Simulation summary

With optB86b-vdW, we obtain for HfZrTiSSe5 in P1 (remark: doubtful: it includes the strain energy of another functional's geometry) an alloy formation enthalpy from the Cm parent compounds Hf2ZrSSe5 and ZrTi2SSe5 of 6.619 meV atom⁻¹.